In-Ga-Zn oxide (amorphous, 1:3:2 metal atomic ratio), Ga atom (neighbours O at 1.86, 1.87 and 1.89 Å; H at 1.53 Å; nearest metal Zn at 2.86 Å; 1.53 Å from the defect) at an O vacancy holding one H (charge -1; as H on metal; the missing O was bonded to 2 Ga and 1 Zn; nearest metals Ga at 1.6 Å, Zn at 1.7 Å, Ga at 1.9 Å, Ga at 2.9 Å and Zn at 3.4 Å) / r2SCAN ΔSCF (remark: not checked against measurements; a learned potential made the glass; it may ionize in a larger cell; metals trap two of the electrons, and in HSE06 such forms are almost never as stable as charge +1; without the cell's charged background, about 0.2 eV higher per unit of positive charge) / core-level Ga 2p binding-energy shift (relative to its element's mean in the defect-free film): -0.29 eV
amorphous In-Ga-O with In:Ga = 1:2, Ga atom (neighbours O at 1.90, 1.98, 2.04 and 2.04 Å; H at 1.57 Å; nearest metal Ga at 3.12 Å; 1.57 Å from the defect) at an O vacancy holding two H (charge 0; as two H on metals; the missing O was bonded to 1 In and 2 Ga; nearest metals Ga at 2.0 Å, Ga at 2.2 Å, In at 2.3 Å, Ga at 2.8 Å and Ga at 3.5 Å) / r2SCAN ΔSCF (remark: not checked against measurements; a learned potential made the glass) / core-level Ga 2p binding-energy shift (relative to its element's mean in the defect-free film): -0.56 eV
SiO$_2$/Al$_{0.25}$Ga$_{0.75}$N (polar faces), Ga atom (bonded to 4 N at 1.95 to 1.97 Å; 3.5 Å from the defect's centre; 3.9 Å into the Al0.25Ga0.75N from the interface at the N face (000-1) of Al0.25Ga0.75N) at interstitial H (charge +1; 5.1 Å into the Al0.25Ga0.75N from the interface at the N face (000-1) of Al0.25Ga0.75N) in a stack / HSE06 ΔSCF (remark: atoms' shifts narrowly missed their lab check; one small model of the interface) / core-level Ga 2p binding-energy shift (relative to the same atom without the defect): 0.31 eV
HfZrO4 [Pc], Ga on Hf's site next to Ti on Hf's site, polar orthorhombic phase, Hf and Zr in alternate (001) planes, charge -1, atom: Ga with 6 O at 1.91 to 2.35 Å, part of the defect / HSE06 ΔSCF on r2SCAN geometries (remark: such values missed their lab check, which had only other elements) / core-level Ga 2p binding-energy shift (relative to Ga on Hf's site at charge -1): 0.10 eV
amorphous In-Ga oxide (In:Ga = 1:1), Ga atom (with a share of the trapped electrons; neighbours O at 1.89, 1.91, 2.06 and 2.08 Å; nearest metal In at 2.75 Å; 1.75 Å from the defect) at an O vacancy (charge 0; the missing O was bonded to 1 In and 2 Ga; nearest metals In at 1.5 Å, Ga at 1.8 Å, Ga at 2.5 Å, Ga at 3.0 Å and Ga at 3.6 Å) / r2SCAN ΔSCF (remark: not checked against measurements; a learned potential made the glass) / core-level Ga 2p binding-energy shift (relative to its element's mean in the defect-free film): -0.32 eV
bilayer of a-SiO$_2$ on top of a-InGaZnO$_4$, Ga atom (bonded to 4 O at 1.81 to 1.90 Å; 4.0 Å from the defect's centre; 3.0 Å into the amorphous InGaZnO4 from the interface) at an O vacancy with added H (charge +3; 3.0 Å into the amorphous InGaZnO4 from the interface) in a stack / r2SCAN ΔSCF on HSE06 geometries (remark: atoms' shifts narrowly missed their lab check; one small model of the interface; includes a wider rearrangement of the stack; an unsure alignment; atoms move off their sites; the passivant doesn't stay bonded at the defect) / core-level Ga 2p binding-energy shift (relative to the same atom without the defect): 0.02 eV
monoclinic gallium sesquioxide, complex formed by carbon replacing oxygen and sulfur replacing oxygen, charge 0, on the O site with 3 Ga at 1.84 to 1.94 Å, atom: Ga with 5 O at 1.95 to 2.26 Å and 1 C at 1.98 Å, 2.0 Å from the defect / r2SCAN ΔSCF (remark: such values missed their lab check, which had only other elements) / core-level Ga 2p binding-energy shift (relative to the same site in the perfect crystal): -0.35 eV / core-level Ga 2p binding-energy shift (relative to the mean over Ga's sites in the perfect crystal): -0.40 eV / initial-state part of the Ga 2p shift (relative to the same site in the perfect crystal): -0.08 eV / final-state (screening) part of the Ga 2p shift (relative to the same site in the perfect crystal): -0.27 eV
InGaZnO$_4$ with an amorphous structure, Ga atom (with a share of the trapped electrons; neighbours O at 1.92, 1.93 and 1.97 Å; nearest metal Zn at 2.63 Å; 1.55 Å from the defect) at an O vacancy holding one H (charge -1; as H on metal; the missing O was bonded to 1 In, 2 Ga and 1 Zn; nearest metals Ga at 1.5 Å, Zn at 1.7 Å, In at 2.4 Å, Ga at 2.5 Å and Ga at 2.9 Å) / HSE06 ΔSCF on r2SCAN geometries (remark: not checked against measurements; a learned potential made the glass; it may ionize in a larger cell; metals trap two of the electrons, and in HSE06 such forms are almost never as stable as charge +1; without the cell's charged background, about 0.2 eV higher per unit of positive charge) / core-level Ga 2p binding-energy shift (relative to its element's mean in the defect-free film): -0.51 eV